Computed values

a mean-field microkinetic model on r²SCAN+rVV10//rev-vdW-DF2 (worse than guessing on published processes) run on thermal ALD of Ni on Ni(111) from Ni(iPr-dad)2, then H2, doses: 10 Pa for 2 s then 100 Pa for 10 s, with 5 s purges, iPr-dad: 1,4-diisopropyl-1,4-diazabutadiene (remark: this model missed its lab check; the model has no sink for the precursor's carbon, so any that stays limits growth) finished: onset temperature of the ALD window in a scan from 50 to 400 °C = 275 °C